DFT results

When a Ga atom (neighbours O at 1.92, 1.94, 1.99 and 1.99 Å; H at 1.66 Å; nearest metal Zn at 2.71 Å; 1.66 Å from the defect) at an O vacancy holding one H (charge -1; as H on metal; the missing O was bonded to 1 In, 1 Ga and 2 Zn; nearest metals Zn at 1.7 Å, Ga at 2.0 Å, Zn at 2.3 Å, In at 2.5 Å and Zn at 3.2 Å) in InGaZnO₄ (amorphous, low density, 4.75 g/cm³) is calculated with DFT-r2SCAN (remark: not checked against measurements; a learned potential made the glass; it may ionize in a larger cell; metals trap two of the electrons, and in HSE06 such forms are almost never as stable as charge +1; without the cell's charged background, about 0.2 eV higher per unit of positive charge; with the core hole its sign may differ), the Ga 1s binding energy shift without final-state effects, relative to the Ga average in the defect-free film is 0.12 eV and the initial-state Ga 1s core-level binding energy shift relative to the same atom in the defect-free structure is -0.21 eV. When a Ga atom (bonded to 4 O; 2.39 Å from the defect) at interstitial H (charge -1; as a hydroxyl; nearest metals Ga at 2.4 Å, In at 2.4 Å, Ga at 2.6 Å, Ga at 2.7 Å and Ga at 3.3 Å) in a-InGaZnO (In:Ga:Zn = 1:4:1) is calculated with DFT-r2SCAN (remark: not checked against measurements; a learned potential made the glass; metals trap two of the electrons, and in HSE06 such forms are almost never as stable as charge +1; includes a lasting rearrangement of the glass; without the cell's charged background, about 0.2 eV higher per unit of positive charge; with the core hole its sign may differ), the Ga 1s binding energy shift without final-state effects, relative to the Ga average in the defect-free film is 0.18 eV and the initial-state Ga 1s core-level binding energy shift relative to the same atom in the defect-free structure is 0.46 eV. When a Ga atom (bonded to 4 O; to 5 O without the defect; 2.23 Å from the defect) at interstitial H (charge +1; as a hydroxyl; nearest metals Ga at 2.2 Å, Ga at 2.3 Å, Ga at 2.6 Å, Ga at 2.9 Å and Ga at 2.9 Å) in amorphous Ga2O3 is calculated with DFT-r2SCAN (remark: not checked against measurements; a learned potential made the glass; includes a lasting rearrangement of the glass; without the cell's charged background, about 0.2 eV higher per unit of positive charge; with the core hole its sign may differ), the Ga 1s binding energy shift without final-state effects, relative to the Ga average in the defect-free film is 0.22 eV and the initial-state Ga 1s core-level binding energy shift relative to the same atom in the defect-free structure is 0.12 eV. We ran DFT-r2SCAN on a Ga atom (bonded to 4 O; 3.79 Å from the defect) at interstitial H (charge +1; as a hydroxyl; nearest metals Zn at 2.4 Å, Zn at 2.4 Å, In at 2.7 Å, In at 3.4 Å and Ga at 3.5 Å) in a-InGaZnO (In:Ga:Zn = 2:2:1) (remark: not checked against measurements; a learned potential made the glass; without the cell's charged background, about 0.2 eV higher per unit of positive charge; with the core hole its sign may differ) and found that its Ga 1s binding energy shift without final-state effects, relative to the Ga average in the defect-free film is 0.11 eV and its initial-state Ga 1s core-level binding energy shift relative to the same atom in the defect-free structure is 0.07 eV. We ran DFT-r2SCAN on a Ga atom (neighbours O at 1.84, 1.86, 1.99, 2.01 and 2.11 Å; nearest metal Ga at 2.83 Å; 3.4 Å from the defect) at interstitial H (charge +1; as a hydroxyl; nearest metals Ga at 2.4 Å, Ga at 2.6 Å, Ga at 2.6 Å, Ga at 2.8 Å and Ga at 3.4 Å) in amorphous GaZnO_x (Ga/Zn = 5/1) (remark: not checked against measurements; a learned potential made the glass; includes a lasting rearrangement of the glass; without the cell's charged background, about 0.2 eV higher per unit of positive charge; with the core hole its sign may differ) and found that its Ga 1s binding energy shift without final-state effects, relative to the Ga average in the defect-free film is 0.06 eV and its initial-state Ga 1s core-level binding energy shift relative to the same atom in the defect-free structure is 0.30 eV. We ran DFT-r2SCAN on a Ga atom (bonded to 4 O; 2.64 Å from the defect) at interstitial H (charge -1; as a hydroxyl; nearest metals Ga at 2.3 Å, Zn at 2.5 Å, Zn at 2.5 Å, Zn at 2.5 Å and Ga at 2.6 Å) in a-InGaZnO (In:Ga:Zn = 4:2:3) (remark: not checked against measurements; a learned potential made the glass; it may ionize in a larger cell; metals trap two of the electrons, and in HSE06 such forms are almost never as stable as charge +1; without the cell's charged background, about 0.2 eV higher per unit of positive charge; with the core hole its sign may differ) and found that its Ga 1s binding energy shift without final-state effects, relative to the Ga average in the defect-free film is 0.04 eV and its initial-state Ga 1s core-level binding energy shift relative to the same atom in the defect-free structure is -0.01 eV. When a Ga atom (bonded to 5 O; to 4 O without the defect; 2.35 Å from the defect) at interstitial H (charge +1; as a hydroxyl; nearest metals Ga at 2.4 Å, Zn at 2.6 Å, In at 2.6 Å, Ga at 2.7 Å and Zn at 2.9 Å) in amorphous In-Ga-Zn oxide (In:Ga:Zn = 1:3:2) is calculated with DFT-r2SCAN (remark: not checked against measurements; a learned potential made the glass; without the cell's charged background, about 0.2 eV higher per unit of positive charge; with the core hole its sign may differ), the Ga 1s binding energy shift without final-state effects, relative to the Ga average in the defect-free film is 0.47 eV and the initial-state Ga 1s core-level binding energy shift relative to the same atom in the defect-free structure is 0.28 eV. When a Ga atom (bonded to 4 O; 3.79 Å from the defect) at an O vacancy (charge 0; the missing O was bonded to 3 Ga; nearest metals Ga at 1.5 Å, Ga at 1.8 Å, Ga at 2.1 Å, Ga at 3.2 Å and Ga at 3.5 Å) in amorphous InGaO_x (In/Ga = 1/5) is calculated with DFT-r2SCAN (remark: not checked against measurements; a learned potential made the glass; with the core hole its sign may differ), the Ga 1s binding energy shift without final-state effects, relative to the Ga average in the defect-free film is -0.04 eV and the initial-state Ga 1s core-level binding energy shift relative to the same atom in the defect-free structure is 0.02 eV. We ran DFT-r2SCAN on a Ga atom (bonded to 4 O and 1 H; to 4 O without the defect; 1.94 Å from the defect) at interstitial H (charge -1; as H on metal; nearest metals In at 1.8 Å, Ga at 1.9 Å, Ga at 3.2 Å, In at 3.3 Å and Ga at 3.7 Å) in amorphous In-Ga oxide (In:Ga = 1:2) (remark: not checked against measurements; a learned potential made the glass; usually not the lowest form at this charge; without the cell's charged background, about 0.2 eV higher per unit of positive charge; with the core hole its sign may differ) and found that its Ga 1s binding energy shift without final-state effects, relative to the Ga average in the defect-free film is -0.21 eV and its initial-state Ga 1s core-level binding energy shift relative to the same atom in the defect-free structure is -0.05 eV. We ran DFT-r2SCAN on a Ga atom (bonded to 4 O; 3.92 Å from the defect) at interstitial H (charge +1; as a hydroxyl; nearest metals Ga at 2.4 Å, In at 2.6 Å, In at 2.7 Å, In at 2.9 Å and In at 3.0 Å) in a-InGaZnO (In:Ga:Zn = 1:2:1) (remark: not checked against measurements; a learned potential made the glass; without the cell's charged background, about 0.2 eV higher per unit of positive charge; with the core hole its sign may differ) and found that its Ga 1s binding energy shift without final-state effects, relative to the Ga average in the defect-free film is -0.23 eV and its initial-state Ga 1s core-level binding energy shift relative to the same atom in the defect-free structure is 0.00 eV.